First-principles data

Calculations on Bi2GaAsTe6 (R3, No. 146) (temperature: 900, bands: hse06, carriers: holes, doping: 19) with strained cells' levels (r2SCAN, without spin-orbit coupling) yield a holes' deformation potential of 2.8 eV.

Calculations on CuPt-ordered Ga2AsP (R3m, No. 160) with strained cells' levels (r2SCAN, without spin-orbit coupling) yield a holes' deformation potential of 3.2 eV.

With strained cells' levels (r2SCAN, without spin-orbit coupling), we obtain for LiTl2ZnScTe4 (R3m) (temperature: 600, bands: hse06, carriers: holes, doping: 19) a holes' deformation potential of 3.2 eV.

Calculations on CuSbTe2 (Pnma, No. 62) (temperature: 600, bands: hse06, carriers: holes, doping: 19) with strained cells' levels (r2SCAN, without spin-orbit coupling) yield a holes' deformation potential of 1.7 eV.

With strained cells' levels (r2SCAN, without spin-orbit coupling), we obtain for Y4C3 (I-43d) (temperature: 600, bands: hse06, carriers: holes, doping: 19) a holes' deformation potential of 1.0 eV.

Calculations on CdAlBiTe (R3m) (temperature: 600, bands: hse06, carriers: holes, doping: 19) with strained cells' levels (r2SCAN, without spin-orbit coupling) yield a holes' deformation potential of 2.6 eV.

Calculations on MgTe9 (C2) (temperature: 600, bands: hse06, carriers: holes, doping: 19) with strained cells' levels (r2SCAN, without spin-orbit coupling) yield a holes' deformation potential of 2.0 eV.

Calculations on Cu2HfSe3 (C2/m, No. 12) (temperature: 600, bands: hse06, carriers: holes, doping: 19) with strained cells' levels (r2SCAN, without spin-orbit coupling) yield a holes' deformation potential of 2.1 eV.